First-principles data

- MnS2O6F2 (manganese(II) fluorosulfate) [#147], nanosheet, N = 3 layers: r2SCAN+rVV10 ionization energy 6.48 eV
- (100)-oriented Zn3Se2Te surface [#119], 4.1 Å thick layer: r2SCAN ionization energy 5.64 eV
- Ag3AsS4 (silver thioarsenate) [#31], (100)-oriented surface, 11.6 Å thick layer: HISS ionization energy 6.74 eV
- Cs2LiFeCl6, (110) thin film, ~14 Å thick, outermost Cl replaced by Br: r2SCAN ionization energy 6.23 eV
- (100)-oriented Fr2RbNbTe4 surface [#121], 9.2 Å thick layer: BEEF-vdW (remark: doubtful: the cells may differ in a second way, such as a distortion that only some of them made, so their differences needn't come from the stated change) ionization energy 4.94 eV
- (001)-oriented NbGaF6 surface [#225], 13.4 Å thick layer: HSE12 ionization energy 8.09 eV
- Na2AuCoO4 [Amm2], (010) surface, 9.0 Å film: r2SCAN (remark: not the ground state) ionization energy 4.26 eV
- (010)-oriented Cs2BaI4 surface [#12], 10.2 Å thick layer: r2SCAN+D4 ionization energy 5.86 eV